First-principles data

AgInSeS (space group I2₁2₁2₁); PBEsol+D3 (remark: doubtful: it includes the strain energy of another functional's geometry); ΔEf: -0.42 eV per atom
HfMoN (space group Pm); LDA; calculated electronic band gap: 0.00 eV
Hg₃SSeTe (space group Imm2), fixed Pb₃SSeTe cell; PBE (remark: doubtful); mean density of states in a window of roughly ±0.2 eV centred on EF: 0.244 states/eV per atom
tausonite (SrTiO₃), (111) in-plane biaxial strain of -3%, no out-of-plane cell relaxation; PBEsol; frequency of the lowest Γ-point optical mode (negative values denote imaginary frequencies): 102.4 cm^-1
ordered Ga₀.₅Al₀.₅Sb (space group P3m1); LDA; atomic volume: 28.4 Å³/atom
hexagonal NiS, +2.4% biaxial strain parallel to (0001); PBEsol; ε⊥ (normal to the (0001) plane): -2.060 %
PbZnTe₂ (space group P-6m2); rev-vdW-DF2 (remark: doubtful: the gap is so narrow that the bands may be crossed or inverted); calculated direct band gap: 0.076 eV
Ag2Se (space group Pn-3m), at 1.5 GPa; PBEsol+D3(BJ); calculated electronic band gap: 1.59 eV; vs lab value: Ag2Se (P212121) at ambient pressure: band gap 0.07 eV (approximate)
ScInGa2O6 (space group Cm), +2% biaxial strain in the (001) plane; PBEsol; lattice parameter along the a axis: 13.04 Å; lattice parameter b: 3.282 Å; cell parameter along the c axis: 5.968 Å; mass density: 5.317 g/cm^3; mean nearest-neighbour (NN) spacing: 1.931 Å; shortest O nearest-neighbour distance: 1.862 Å
RuRhCo2 (space group P3m1); revTPSS; net spin moment: 0.81 μB per atom
MoSnS₄, two-dimensional crystal; HSE03 (remark: doubtful: this k-mesh is coarse for a metal); work function Φ: 6.02 eV
InS (space group P6₃/mmc), fixed InSe cell; PET-OMat-S+D3(BJ) (machine-learned potential); c44: 6.67 GPa